Calculated properties

According to rVV10, a sheet of HfSn4S9Se in Cm (2 layers) has a VBM depth below vacuum of 6.32 eV. At the HSE06 level, the (100) facet of BiAu$_5$S$_4$ in P$\bar{1}$, #2 (12.1-Å-thick slab) (remark: doubtful: this k-mesh is coarse for a metal) shows a VBM depth below vacuum of 5.59 eV.